{"formula": "YBrF2", "sg": "P21/m", "xc": "r²SCAN", "shear modulus G [GPa]": 32, "elastic modulus [GPa]": 81}
{"formula": "TiNbSbO6", "sg": "P1, triclinic", "xc": "r²SCAN", "shear modulus G [GPa]": 52, "elastic modulus [GPa]": 128}
{"formula": "SrYIn", "sg": "P63/mmc, hexagonal", "xc": "r²SCAN", "shear modulus G [GPa]": 28, "elastic modulus [GPa]": 67}
{"formula": "Sc3Au2In3", "sg": "P-62m, hexagonal", "xc": "r²SCAN", "shear modulus G [GPa]": 44, "elastic modulus [GPa]": 113}
{"formula": "HoNbGe", "sg": "P4/nmm", "xc": "r²SCAN", "shear modulus G [GPa]": 55, "elastic modulus [GPa]": 141}
{"formula": "Fe2CrAl", "sg": "Fm-3m", "xc": "r²SCAN", "shear modulus G [GPa]": 82, "elastic modulus [GPa]": 205}
{"formula": "La6Sn3N2", "sg": "I4/mmm, tetragonal", "xc": "r²SCAN", "shear modulus G [GPa]": 29, "elastic modulus [GPa]": 74}
{"formula": "LuNiBC", "sg": "P4/nmm", "xc": "r²SCAN", "shear modulus G [GPa]": 106, "elastic modulus [GPa]": 265}
{"formula": "Mn5Ge3", "sg": "P63/mcm, hexagonal", "xc": "r²SCAN", "shear modulus G [GPa]": 61, "elastic modulus [GPa]": 153}
{"formula": "GeSi2O6", "sg": "C2", "xc": "r²SCAN", "shear modulus G [GPa]": 38, "elastic modulus [GPa]": 88}
{"formula": "Ca2CuGa", "sg": "Pmc21, orthorhombic", "xc": "r2SCAN+rVV10", "shear modulus G [GPa]": 19, "elastic modulus [GPa]": 50}
{"formula": "Ag16Cu8PdP7Se32", "sg": "P1", "xc": "r²SCAN", "shear modulus G [GPa]": 13, "elastic modulus [GPa]": 35}